B6P2AsSb3 (space group P3m1), neutral antimony self-interstitial (Sb_i), relative to the pure elements, supercell of 48 atoms by LDA (remark: doubtful: it includes the strain energy of another functional's geometry) -> formation energy E_f 6.23 eV
Mg3RhPt2 (space group P-3m1), neutral Rh vacancy, 48-atom cell, from the pure elements by HSE06 (remark: doubtful: it includes the strain energy of another functional's geometry) -> formation energy E_f 1.42 eV
Ba2LaZrO6 (space group C2/m), neutral barium monovacancy (V_Ba), relative to the pure elements, supercell of 30 atoms by HSE06 (remark: doubtful: it includes the strain energy of another functional's geometry) -> formation energy E_f 6.82 eV
Sc3GaO (space group P63/mmc), neutral gallium monovacancy (V_Ga), relative to the pure elements, supercell of 30 atoms by r2SCAN+rVV10 -> formation energy E_f 4.41 eV
AuAg7 (space group Fm-3m), neutral oxygen interstitial (O_i), Au-rich case, periodic cell with 32 atoms by r²SCAN (remark: doubtful) -> formation energy E_f 0.67 eV
Ga8Se3S5 (space group P1), neutral Ga vacancy (site 3 of 8), 32-atom cell, from the pure elements by rVV10 (remark: doubtful) -> formation energy E_f 2.35 eV
Rb2K2OBr2 (space group I4/mmm), neutral K-on-Rb antisite, 35-atom cell, from the pure elements by r²SCAN -> formation energy E_f 0.03 eV
Y6PtIn2 (space group P-62m), neutral Pt interstitial, 27-atom cell, from the pure elements by PBEsol -> formation energy E_f -1.28 eV
SrNi2TeO6 (space group R3), neutral copper interstitial (Cu_i), relative to the pure elements, supercell of 40 atoms by HSE06 (remark: doubtful: it includes the strain energy of another functional's geometry) -> formation energy E_f 2.59 eV
ZrPt6Ag (space group P4/mmm), neutral platinum monovacancy (V_Pt) (next to 2 Ag, 8 Pt and 2 Zr), relative to the pure elements, supercell of 32 atoms by BEEF-vdW -> formation energy E_f 1.56 eV
Sr8AuAs5 (space group I-4), neutral strontium monovacancy (V_Sr) (site 1 of 2), relative to the pure elements, supercell of 28 atoms by PBEsol (remark: doubtful) -> formation energy E_f 3.73 eV
CaNiSi3 (space group I4mm), neutral silicon monovacancy (V_Si) (5-fold site), relative to the pure elements, supercell of 25 atoms by r2SCAN+rVV10 -> formation energy E_f 1.28 eV